Computed values

amorphous SiO$_2$ surface model (OH coverage = 4.1 nm⁻²), band of the Si-O stretch of OH bonded to Hf and Si (one mode per cell) at the reacting site before the step (O)2HfCl2* + H2O → (O)2HfCl(OH)* + HCl (earlier: HfCl4 binds at O-H and loses Cl as HCl, then the grafted group loses Cl as HCl to another O-H), 1.5 nm² supercell / HSE06-D3(BJ) (remark: such values missed their lab check in r2SCAN+rVV10; one small patch, and a learned potential made the glass) / harmonic frequency ω 824 cm⁻¹